First-principles data

r²SCAN run on Y6NiSi2 [P-62m] finished: lattice parameter a = 7.814 angstrom, c = 4.221 angstrom, ρ_calc = 4.823 g/cm³, mean nearest-neighbor separation = 3.001 angstrom, mean nearest-neighbour (NN) distance of silicon for a coordination number of 9 = 3.104 angstrom
r²SCAN run on HfZr2Ru3(10-10) surface [P-3m1], film thickness 3.9 Å finished: surface energy = 2.6 J/m²
GGA-PBEsol run on TlHClBr [Cm], I_Cl, substituted fraction x = 1/8 finished: theoretical largest energy gap near the Fermi level = 3.103 eV, theoretical energy separation between the highest filled and lowest empty states = 3.103 eV
HISS run on CdHgSSe(100) surface [Pmn21], film thickness 4.2 Å finished: theoretical minimum vertical band gap = 2.995 eV